At the r²SCAN+rVV10 level, CsAgUTeS2 (space group Cmcm) (remark: the magnetic order is undecided) shows a max. atomic moment of 1.96 Bohr magnetons, a magnetic polarization J of 0.12 T and an energy gain of the FM state over the most stable alternative spin configuration of -1 meV per magnetic atom.